First-principles data

HSE06 run on La2Ni3MnSi4 (P-4m2) finished: net magnetic moment μ = 0.41 μ_B/atom
r2SCAN run on tetragonal Co3Ir4Ru (P4/mmm), (110) surface plane, 7.5 Å film (remark: doubtful) finished: net magnetic moment μ = 0.96 μ_B/atom
PBEsol run on hexagonal Al3MnSc3Si2 (P-62m), (10-10) surface plane, 17.1 Å film (remark: not the ground state) finished: net magnetic moment μ = 0.14 μ_B/atom
PBEsol+SOC run on tetragonal FeRh2Sn (I4/mmm), (100) surface plane, 4.1 Å film finished: net magnetic moment μ = 1.00 μ_B/atom
PBEsol+D3(BJ)-ATM run on tetragonal N2TeU2 (I4/mmm), (101) surface plane, 11.0 Å film finished: net magnetic moment μ = 0.80 μ_B/atom
LDA run on orthorhombic Ge2HoNi (Cmcm) finished: net magnetic moment μ = 0.88 μ_B/atom
rVV10 run on trigonal Fe2Te (P-3m1) finished: net magnetic moment μ = 1.21 μ_B/atom
PBEsol run on tetragonal MnPd8 (I4/mmm) finished: net magnetic moment μ = 0.58 μ_B/atom
r2SCAN run on tetragonal CoPt8 (I4/mmm), (100) surface plane, 4.1 Å film finished: net magnetic moment μ = 0.75 μ_B/atom
HISS run on NiPtO3 (R-3), (11-20) surface, 7.7 Å film (remark: not the ground state) finished: net magnetic moment μ = 0.27 μ_B/atom
r2SCAN run on trigonal As2CeLi3 (P-3m1) finished: net magnetic moment μ = 0.16 μ_B/atom
r²SCAN+rVV10 run on monoclinic Cu4Ni3 (C2/m), (001) surface plane, 15.6 Å film finished: net magnetic moment μ = 0.22 μ_B/atom
PBEsol run on tetragonal Ag3Ti2 (P4/nmm), (100) surface plane, 8.3 Å film (remark: doubtful) finished: net magnetic moment μ = 0.03 μ_B/atom
PBEsol run on monoclinic C2FeY2 (C2/m), (001) surface plane, 11.3 Å film finished: net magnetic moment μ = 0.24 μ_B/atom
HSE06 run on monoclinic F2NiS6 (C2/m), ultrathin sheet, 2 layers (remark: not the ground state) finished: net magnetic moment μ = 0.22 μ_B/atom
OFR2 run on 1T-vanadium(IV) selenide (P-3m1) finished: net magnetic moment μ = 0.35 μ_B/atom